Task: estimate the r2SCAN+rVV10 result for tetragonal copper tungsten sulfide (Cu2WS4) (I-42m).
Answer: exfoliation energy 18.9 meV/Å², exfoliation energy 79 meV/atom and layer ionisation energy 5.87 eV

Task: estimate the r2SCAN+rVV10 result for trigonal Mn2NiTe6 (P-31m).
Answer: exfoliation energy 24.5 meV/Å², exfoliation energy 108 meV/atom, exfoliation energy from a better stacking 25.3 meV/Å², layer states at Fermi level 0.41 per eV per atom and layer work function 4.83 eV

Task: estimate the r2SCAN+rVV10 result for tetragonal NbHf2Te2 (I4/mmm).
Answer: exfoliation energy 29.3 meV/Å², exfoliation energy 78 meV/atom, layer states at Fermi level 0.45 per eV per atom, layer work function 4.00 eV and layer thickness between outermost nuclei 5.96 Å

Q: What does r2SCAN+rVV10 give for triclinic YPSe3S (P-1)?
A: The exfoliation energy is 15.4 meV/Å², the exfoliation energy is 57 meV/atom, the layer ionisation energy is 6.39 eV and the layer electron affinity is 4.33 eV.

Task: estimate the r2SCAN+rVV10 result for monoclinic phosphorus trioxide (P2O3) (P21) (layer: kind 2 of 2).
Answer: exfoliation energy 14.8 meV/Å², exfoliation energy 52 meV/atom, exfoliation energy without relaxing the layer 17.8 meV/Å² and layer ionisation energy 6.30 eV

Q: What does r2SCAN+rVV10 give for FeGa2S4 (P-3m1)?
A: The exfoliation energy is 16.3 meV/Å², the exfoliation energy is 27 meV/atom, the layer ionisation energy is 4.57 eV and the layer electron affinity is 3.85 eV.

Task: estimate the r2SCAN+rVV10 result for orthorhombic CH5MnO4P (Pnma).
Answer: exfoliation energy 9.8 meV/Å², exfoliation energy 11 meV/atom, layer ionisation energy 4.32 eV and layer electron affinity 0.77 eV

Q: What does r2SCAN+rVV10 give for NiFeTe2 (P-4m2)?
A: The exfoliation energy is 25.6 meV/Å², the exfoliation energy is 92 meV/atom, the layer states at Fermi level is 0.60 per eV per atom, the layer work function is 4.74 eV and the layer net moment is 0.70 μB per formula unit.

Q: What does r2SCAN+rVV10 give for As2OS2 (P1)?
A: The exfoliation energy is 19.4 meV/Å², the exfoliation energy is 81 meV/atom, the layer ionisation energy is 5.81 eV, the layer electron affinity is 3.75 eV and the layer thickness between outermost nuclei is 3.15 Å.

Q: What does r2SCAN+rVV10 give for monoclinic AuTeSe4 (C2/m)?
A: The exfoliation energy is 21.6 meV/Å², the exfoliation energy is 144 meV/atom, the exfoliation energy from a better stacking is 23.1 meV/Å², the layer states at Fermi level is 0.32 per eV per atom and the layer work function is 4.76 eV.

Q: What does r2SCAN+rVV10 give for rhombohedral RhSb3S8 (R-3m)?
A: The exfoliation energy is 19.8 meV/Å², the exfoliation energy is 75 meV/atom, the layer states at Fermi level is 0.45 per eV per atom, the layer work function is 5.24 eV and the layer thickness between outermost nuclei is 3.12 Å.

Q: What does r2SCAN+rVV10 give for rhombohedral AgCuBa2 (R3m)?
A: The exfoliation energy is 37.8 meV/Å², the exfoliation energy is 174 meV/atom, the layer states at Fermi level is 0.94 per eV per atom, the layer work function is 2.81 eV and the layer thickness between outermost nuclei is 4.18 Å.

Task: estimate the r2SCAN+rVV10 result for triclinic C16H10O10Zn2 (P-1).
Answer: exfoliation energy 39.5 meV/Å², exfoliation energy 33 meV/atom, exfoliation energy without relaxing the layer 98.4 meV/Å², layer ionisation energy 6.46 eV and layer electron affinity 3.68 eV

Q: What does r2SCAN+rVV10 give for CmBr4 (P-1)?
A: The exfoliation energy is 10.6 meV/Å², the exfoliation energy is 52 meV/atom and the layer ionisation energy is 7.53 eV.

Task: estimate the r2SCAN+rVV10 result for monoclinic VTa2Se2S4 (Cm).
Answer: exfoliation energy 21.3 meV/Å², exfoliation energy 68 meV/atom and exfoliation energy from a better stacking 21.8 meV/Å²

Task: estimate the r2SCAN+rVV10 result for triclinic Sm(NH2SO3)3·2H2O (P-1) (remark: 4f levels left out).
Answer: exfoliation energy 28.5 meV/Å², exfoliation energy 36 meV/atom, exfoliation energy without relaxing the layer 39.0 meV/Å² and layer ionisation energy 7.18 eV

Q: What does r2SCAN+rVV10 give for Ba3CuAg (C2/m)?
A: The exfoliation energy is 40.9 meV/Å², the exfoliation energy is 222 meV/atom, the layer states at Fermi level is 0.95 per eV per atom, the layer work function is 2.58 eV and the layer thickness between outermost nuclei is 4.23 Å.

Task: estimate the r2SCAN+rVV10 result for rhombohedral ZnRhSr2 (R3m).
Answer: exfoliation energy 40.0 meV/Å², exfoliation energy 161 meV/atom, layer states at Fermi level 0.42 per eV per atom, layer work function 2.76 eV and layer net moment 0.44 μB per formula unit

Q: What does r2SCAN+U+rVV10 give for MnBrF (P21/m)?
A: The exfoliation energy is 12.9 meV/Å², the exfoliation energy is 46 meV/atom, the exfoliation energy from a better stacking is 13.5 meV/Å² and the layer ionisation energy is 6.77 eV.

Task: estimate the r2SCAN+rVV10 result for orthorhombic AgI2Cl4 (Imm2).
Answer: exfoliation energy 13.2 meV/Å², exfoliation energy 86 meV/atom, layer states at Fermi level 0.48 per eV per atom, layer step in vacuum level 0.43 eV and layer net moment 0.32 μB per formula unit

Q: What does r2SCAN+U+rVV10 give for trigonal Sn2NiF6 (P-3)?
A: The exfoliation energy is 20.8 meV/Å², the exfoliation energy is 68 meV/atom and the layer ionisation energy is 7.27 eV.

Q: What does r2SCAN+rVV10 give for monoclinic InSbTe3 (P21/m)?
A: The exfoliation energy is 19.0 meV/Å², the exfoliation energy is 59 meV/atom and the layer ionisation energy is 5.12 eV.

Task: estimate the r2SCAN+U+rVV10 result for rhombohedral Mn3SrBr8 (R-3m).
Answer: exfoliation energy 11.5 meV/Å², exfoliation energy 54 meV/atom, layer ionisation energy 7.12 eV and layer electron affinity 3.28 eV

Q: What does r2SCAN+rVV10 give for tetragonal FeSrP (P4/nmm)?
A: The exfoliation energy is 63.0 meV/Å², the exfoliation energy is 155 meV/atom, the layer states at Fermi level is 0.73 per eV per atom, the layer work function is 3.31 eV and the layer thickness between outermost nuclei is 5.45 Å.